Simulation summary

W on Ga's site with added H near the interface of amorphous SiO2 on β-Ga2O3(-201), depth 2.6 Å in β-Ga2O3 (from interface 1) by HSE06 (remark: one site in one model; includes a wider rearrangement of the stack; its depth differs with its charge; not checked against measurements) → charge transition level (CTL) +2/+1 with the β-Ga2O3 VBM set to zero 3.03 eV, charge transition level (CTL) +1/0 with the β-Ga2O3 VBM set to zero 4.06 eV